First-principles data

InGaZnO4 in the amorphous phase, O atom (bonded to 1 In, 1 Ga and 2 Zn; 3.89 Å from the defect) at interstitial H (charge +1; as a hydroxyl; nearest metals Zn at 2.4 Å, In at 2.7 Å, In at 2.9 Å, Zn at 2.9 Å and In at 2.9 Å)
functional: r2SCAN
remark: such values missed their lab check; a learned potential made the glass; includes a lasting rearrangement of the glass
¹⁷O quadrupole coupling C_Q (eQV_zz/h): -2.75 MHz
η (EFG): 0.15